* bare Ru(0001) vs. monoclinic ZrO2(-111) hydroxylated to 4.5 nm⁻² bridging OH, initial uptake of tricarbonyl(trimethylenemethane)ruthenium after the inhibitor 3-hexyne (100 Pa; a layer with a one-molecule gap in each cell wherever it stays), p_precursor = 10 Pa: transition-state theory on rev-vdW-DF2//r2SCAN+rVV10 (no better than guessing on published processes) (remark: this method missed its lab check on sticking probabilities; first steps on ideal surfaces, not a film's selectivity; the limits are for a further step that takes 1 s or no time; this approach missed its lab check on selectivity; uptake on Ru(0001) is rough; uptake on ZrO2 is rough) lower limit of log10 of the uptake-rate ratio Ru(0001)/ZrO2 at 150 °C -7.8, lower limit of log10 of the uptake-rate ratio Ru(0001)/ZrO2 at 250 °C -6.3, lower limit of log10 of the uptake-rate ratio Ru(0001)/ZrO2 at 350 °C -5.3, upper limit of log10 of the uptake rate on Ru(0001) over that on ZrO2 at 150 °C -2.0, upper limit of log10 of the uptake rate on Ru(0001) over that on ZrO2 at 250 °C 0.7, upper limit of log10 of the uptake rate on Ru(0001) over that on ZrO2 at 350 °C 0.6